DFT results

PET-MAD-S 1.6 (machine-learned potential) run on (100) CrB-type GaSc surface, 7.9 Å film finished: surface formation energy = 1.7 J/m^2
SevenNet-l3i5 (machine-learned potential) run on Al6C3N2 in R-3m, F_C (6-fold site), 1 in 12 finished: substitution energy E_sub = -0.3 eV
optB88-vdW run on TaTi2Sn2Se10 in P3m1, neutral Sn vacancy (site 1 of 2), 45-atom cell, from the pure elements (remark: doubtful: it includes the strain energy of another functional's geometry) finished: E_form = 2.8 eV
PBEsol+DMFT run on Ta2MoFe in Fm-3m, (110) surface, 4.4 Å film finished: theoretical bandgap energy = 0.0 eV
SG4 run on Pt2LaMg2 in I4/mmm finished: average DOS within approximately ±0.4 eV of the Fermi level = 0.468 states/eV per atom
PET-MAD-S 1.6 (machine-learned potential) run on Cd2SSe in R3m, neutral Se_S (site 4 of 4), 48-atom cell, from the pure elements finished: E_form = 0.1 eV
PET-OMat-S (machine-learned potential) run on Ba7Sb4O in C2/m, neutral v_Ba (site 4 of 4), 36-atom cell, from the pure elements finished: E_form = 2.2 eV
r²SCAN+rVV10 run on SnMnSb2O8 in Cmmm (remark: not the ground state) finished: average DOS within approximately ±0.4 eV of the Fermi level = 0.156 states/eV per atom, spin polarization around the Fermi energy = 89.09 %, largest local spin magnetic moment μ_spin = 4.224 μB
r²SCAN+D3(BJ)-ATM run on Mg2Ge3O8 in P63mc finished: E_form = -2.2 eV per atom
GGA-PBEsol run on Sn5Ge6Si5 in P1, Al substituting for Ge (site 5 of 6), 1 in 12 finished: theoretical energy gap between occupied and unoccupied states = 0.000 eV
SOGGA run on Ru2W in C2/c finished: average DOS within approximately ±0.4 eV of the Fermi level = 0.811 states/eV per atom
r²SCAN run on HgCu2SiSe2Te2 in C2 finished: theoretical max. energy gap near E_F = 0.205 eV, theoretical energy gap between occupied and unoccupied states = 0.205 eV
GGA-PBEsol run on rhombohedral lanthanum gallate, neutral v_Ga, 30-atom cell finished: total spin magnetic moment of the cell = 3 μB, largest local spin magnetic moment μ_spin = 0.318 μB
r²SCAN+rVV10 run on Sr2CuAsO in P21/m finished: hole effective mass m_h* harmonically averaged over directions = 0.319 m₀
r²SCAN-L run on (010) GaSr2SbP surface in P21/m, 8.8 Å film finished: theoretical direct band gap = 0.885 eV
GGA-PBEsol run on (101) Al3Zr5 surface in I4/mcm, 7.2 Å film finished: average DOS within approximately ±0.2 eV of the Fermi level = 1.313 states/eV per atom
r²SCAN+rVV10 run on (100) Cu3Ni surface in I4/mmm, 3.6 Å film finished: average DOS within approximately ±0.2 eV of the Fermi level = 0.730 states/eV per atom
vdW-DF2 run on (100) AlPd5Mg2 surface in Pbam, 10.8 Å film finished: E_vac − E_F = 4.5 eV
r²SCAN run on Ir5Co4 in I4/mmm (remark: not the ground state) finished: E_form = 0.1 eV per atom
HSE run on RhLi2K2O4 in C2/m finished: theoretical energy gap between occupied and unoccupied states = 1.199 eV, largest local spin magnetic moment μ_spin = 0.636 μB
GGA-PBEsol run on (101) Cu4AuY5 surface in P4/mmm, 10.2 Å film finished: theoretical bandgap energy = 0.0 eV
HSE06+D3(BJ) run on HfTaS3Se in Pm finished: theoretical bandgap energy = 0.0 eV
PET-MAD-S 1.6 (machine-learned potential) run on Zr3TiV6Ir2 in R3m finished: cell volume per atom = 16 A^3/atom
HSE run on BiSr2SbO2S3 in Cm finished: theoretical density = 5.216 g/cm3, ⟨d_NN⟩ = 2.357 angstrom, a-axis lattice constant = 13.09 angstrom, cell length b = 3.932 angstrom, length of lattice vector c = 9.540 angstrom, β (conventional cell) = 124.7 degrees
HSE run on AgAuPdCa in I-4m2 finished: average DOS within approximately ±0.4 eV of the Fermi level = 0.230 states/eV per atom
r²SCAN run on γ-TiAl in P4/mmm finished: a-axis lattice constant = 2.816 angstrom, length of lattice vector c = 4.049 angstrom [observed: TiAl (tetragonal P4/mmm): a = 2.826, c = 4.074 Å (phase in multiphase Dy-doped Ti-Al alloy, XRD Rietveld refinement)]
r²SCAN+D4 run on Al4As3Sb in I212121, neutral v_Sb, 32-atom cell, from the pure elements finished: E_form = 3.7 eV
HSE run on Cd2Zn2SeTe3 in P-4m2 finished: theoretical max. energy gap near E_F = 1.633 eV, theoretical energy gap between occupied and unoccupied states = 1.633 eV
GGA-PBEsol run on Cd4AsSe2I in I-42m, Te_Se, 1 in 8 finished: substitution energy E_sub = 0.4 eV
r²SCAN0 run on Zr4Pd3PtSnGeSi2 in Cm finished: mixing enthalpy with respect to Pm Zr4Pt4SnGeSi2 and Pm Zr4Pd4SnGeSi2 = 1.046 meV atom⁻¹
HSE run on Si4Ge3Sn in Cmm2, Co_Si (next to 1 Ge, 2 Si and 1 Sn), 1 in 16 (remark: doubtful: it includes the strain energy of another functional's geometry) finished: substitution energy E_sub = 1.6 eV
MS-PBEl run on AlAg6In in P4/mmm finished: cell volume per atom = 17 A^3/atom